Calculated properties

We ran r²SCAN+rVV10 on an m-Hf0.5Zr0.5O2 (001) slab in vacuum (P21/c, 6 cation layers) (Hf and Zr in alternate planes, 2×1 cell, bare, doped with 2 Nd for Hf and 1 O vacancy per 53 Å² cell, dopants in the middle layers) (remark: not checked against measurements) and found that its energy of solution of Nd from hexagonal Nd2O3, releasing monoclinic HfO2 is 0.403 eV per Nd.

When I41/amd TiO2 (anatase) as a freestanding (101) slab 6 cation layers thick (2×1 cell, bare, doped with 2 Nd for Ti and 1 O vacancy per 39 Å² cell, dopants in the outermost cation layer) is calculated with r²SCAN on r²SCAN+rVV10 geometries (remark: not checked against measurements), the solution energy (taking up hexagonal Nd2O3 and giving off rutile TiO2) is 0.482 eV per Nd and the doping-induced shift of the dopant-side vacuum level relative to the far-side vacuum level is -1.76 eV.